First-principles data

Q: What does LC-ωPBE give for lead disulfide (space group Pnnm, orthorhombic)?
A: The calculated smallest direct gap is 6.099 eV.

Q: What does DFT-LDA give for AlB₄P₅ (space group R3m, rhombohedral)?
A: The density of states within about 0.2 eV of the Fermi level is 0.114 states/eV per atom.

Task: estimate the HSE06 hybrid DFT result for MgHf₂ (space group C2/m, monoclinic).
Answer: calculated band gap 0.00 eV

Task: estimate the HSE12 result for L12 TiIr₃ (space group Pm3̄m, cubic) (at 2 GPa) (remark: without LO-TO splitting).
Answer: highest zone-center phonon 211 cm⁻¹

Q: What does MACE-MPA-0 (machine-learned potential) give for Zr₂NbVN₄ (space group P3m1, trigonal)?
A: The formation energy is -1.31 eV per atom.

Q: What does r2SCAN+D3(BJ)-ATM+SOC give for Sr2Ca2Mg2P2BiSb (space group Cm)?
A: The formation energy is -1.15 eV per atom.

Q: What does HSE06 hybrid DFT give for CaCdAl8O14 (space group C2)?
A: The calculated smallest direct gap is 5.203 eV.

Q: What does HSE06 hybrid DFT give for CrAu₅ (space group C2/m, monoclinic) (remark: not the ground state)?
A: The volume is 17.4 Å³ per atom.

Q: What does HSE06 hybrid DFT give for lead titanium oxide (space group Pm3̄m, cubic) (on the lattice of PbWO3)?
A: The lowest optical phonon at the zone centre (negative if imaginary) is -258.9 cm⁻¹.

Q: What does PET-OMAD-S (machine-learned potential) give for Nb₃Mo₅ (space group P4̄m2, tetragonal)?
A: The formation energy is -0.08 eV per atom.

Task: estimate the OFR2 result for RhBiSe (space group P213) (at 10 GPa).
Answer: calculated smallest direct gap 0.836 eV

Q: What does r2SCAN-L give for Ca₂Pt₂Ga (space group C2/m, monoclinic)?
A: The calculated band gap is 0.00 eV.

Task: estimate the HSE06 hybrid DFT result for Au2HgCl2Br2 (space group C2) (on the lattice of Ag2HgCl2Br2).
Answer: calculated smallest direct gap 3.091 eV

When unstrained SrMoO4 (I41/a) is measured, the refractive index is 1.91 (at 589 nm).
Task: estimate the HSE06+BSE result for strontium molybdate(VI) (space group C2/c, monoclinic) (on the lattice of HgMoO4).
Answer: binding energy of the lowest direct exciton 1.521 eV, energy of the lowest bright exciton 3.569 eV and refractive index at 589 nm with excitons 2.066

Q: What does GFN1-xTB (tight binding) give for InGa5P5Sb (space group P3m1)?
A: The lowest optical phonon at the zone centre (negative if imaginary) is 27.37 cm⁻¹.

Task: estimate the EAM (force field) result for TiW₂ (space group Fd3̄m, cubic).
Answer: volume 18.2 Å³ per atom

Task: estimate the r2SCAN50 result for Sr₂SnI₆ (space group C2/m, monoclinic) (+3% biaxial strain in the (001) plane, other dimensions held).
Answer: calculated smallest direct gap 5.330 eV

Task: estimate the r2SCAN meta-GGA result for half-Heusler ZrRuTe (+2.4% uniaxial strain along [111]).
Answer: volume 21.0 Å³ per atom

Q: What does r2SCAN-L give for YbAg₂Si₂ (space group Fmmm, orthorhombic)?
A: The density of states within about 0.4 eV of the Fermi level is 0.280 states/eV per atom.

Q: What does r2SCAN+SOC give for In₅NAs₃Sb (space group R3m, rhombohedral)?
A: The density of states within about 0.2 eV of the Fermi level is 0.074 states/eV per atom.

Q: What does r2SCAN0 give for AgHgAlTe₃ (space group Cm, monoclinic)?
A: The calculated band gap is 1.77 eV.

Task: estimate the HSE06 hybrid DFT result for KNa₂BiBr₆ (space group R3, rhombohedral) (+0.8% biaxial strain in the (0001) plane).
Answer: calculated band gap 4.50 eV

Task: estimate the HSE06 hybrid DFT result for Be₂CdZnTe₄ (space group P3m1, trigonal) (remark: doubtful: it includes the strain energy of another functional's geometry).
Answer: formation energy -0.47 eV per atom

Task: estimate the r2SCAN meta-GGA result for Ag₄Si (space group Cmmm, orthorhombic) (on the lattice of Pd4Si).
Answer: phonon-limited resistivity at 300 K 5.9 μΩ cm

Task: estimate the HSE06 hybrid DFT result for TaRuBi (space group F4̄3m, cubic).
Answer: calculated smallest direct gap 1.554 eV

Task: estimate the PET-OMat-S (machine-learned potential) result for Y₆Zn₂AlIn₃ (space group I4mm, tetragonal).
Answer: transverse speed of sound in a polycrystal 2.258 km/s and elastic Debye temperature 256.8 K

Q: What does HSE12s give for RuO2 (space group P42/mnm)?
A: The lowest optical phonon at the zone centre (negative if imaginary) is 208.2 cm⁻¹.

Q: What does DD-r2SCANH give for LaLuV2O8 (space group I-4m2) (+0.5% biaxial strain in the (001) plane)?
A: The calculated smallest direct gap is 5.573 eV.

Q: What does DFT (PBEsol) give for ZrMoN2 (space group Amm2) (remark: without LO-TO splitting)?
A: The highest zone-center phonon is 631 cm⁻¹.

Q: What does MS0 give for HfSn2S4Se2 (space group Cm) (-1.2% biaxial strain in the (001) plane)?
A: The calculated band gap is 0.73 eV.

Q: What does DFT (PBEsol) give for MgHg₃S₃Se (space group R3m, rhombohedral)?
A: The volume is 25.6 Å³ per atom.

Task: estimate the r2SCAN meta-GGA result for Ga₂Al₂P₃N (space group P3m1, trigonal).
Answer: lowest optical phonon at the zone centre (negative if imaginary) 69.53 cm⁻¹